Compound  Case  Method  Workfunction [eV]
Ti2Pt  slab model of the (100) surface, approximately 8 Å thick  MS0  3.7